ordered Ba0.5Sr0.5RuTeO6 in C2, no. 5 by DFT-r2SCAN (remark: doubtful) → CBM effective mass 3.53 m₀